## Sc5AlN6 (C2/m)
PBE results
a-axis length: 16.31 angstrom
b-axis lattice constant: 3.144 angstrom
c: 5.461 angstrom

## WMo2 (C2/m)
SevenNet-l3i5 (machine-learned potential) results
volume: 16.1 Å^3/atom